First-principles data

1. amorphous InGaZnO4 of low density (5.53 g/cm³), In atom (bonded to 6 O; 3.59 Å from the defect) at interstitial H (charge -1; as H on metal; nearest metals Zn at 1.8 Å, In at 1.9 Å, Ga at 2.6 Å, Zn at 2.7 Å and Ga at 3.4 Å): DFT (r2SCAN) (remark: not checked against measurements; a learned potential made the glass; usually not the lowest form at this charge; without the cell's charged background, about 0.2 eV higher per unit of positive charge; with the core hole its sign may differ) initial-state ΔBE(In 1s) vs. the In mean in the defect-free film 0.13 eV, initial-state ΔBE(In 1s) vs. the same atom without the defect 0.18 eV
2. non-crystalline In–Ga–Zn oxide with [In]:[Ga]:[Zn] = 5:1:3, In atom (bonded to 6 O; 3.09 Å from the defect) at interstitial H (charge -1; as a hydroxyl; nearest metals Zn at 2.6 Å, In at 2.8 Å, In at 2.9 Å, In at 3.1 Å and In at 3.1 Å): DFT (r2SCAN) (remark: not checked against measurements; a learned potential made the glass; metals trap two of the electrons, and in HSE06 such forms are almost never as stable as charge +1; includes a lasting rearrangement of the glass; without the cell's charged background, about 0.2 eV higher per unit of positive charge; with the core hole its sign may differ) initial-state ΔBE(In 1s) vs. the In mean in the defect-free film -0.32 eV, initial-state ΔBE(In 1s) vs. the same atom without the defect -0.09 eV
3. amorphous In-Ga mixed oxide with a molar In-to-Ga ratio of 1:1, In atom (bonded to 6 O; 3.81 Å from the defect) at an O vacancy (charge +2; the missing O was bonded to 2 In and 1 Ga; nearest metals In at 2.1 Å, In at 2.4 Å, Ga at 2.6 Å, Ga at 3.6 Å and In at 3.7 Å): DFT (r2SCAN) (remark: not checked against measurements; a learned potential made the glass; includes a lasting rearrangement of the glass; without the cell's charged background, about 0.2 eV higher per unit of positive charge; with the core hole its sign may differ) initial-state ΔBE(In 1s) vs. the In mean in the defect-free film 0.17 eV, initial-state ΔBE(In 1s) vs. the same atom without the defect -0.39 eV
4. non-crystalline In–Ga–Zn oxide with [In]:[Ga]:[Zn] = 4:1:1, In atom (bonded to 4 O; to 6 O without the defect; 3.20 Å from the defect) at an O vacancy holding two H (charge +2; as one H on metal and a hydroxyl; the missing O was bonded to 4 In; nearest metals In at 2.1 Å, In at 2.2 Å, In at 2.3 Å, In at 2.7 Å and In at 3.6 Å): DFT (r2SCAN) (remark: not checked against measurements; a learned potential made the glass; includes a lasting rearrangement of the glass; without the cell's charged background, about 0.2 eV higher per unit of positive charge; with the core hole its sign may differ) initial-state ΔBE(In 1s) vs. the In mean in the defect-free film 0.47 eV, initial-state ΔBE(In 1s) vs. the same atom without the defect 0.35 eV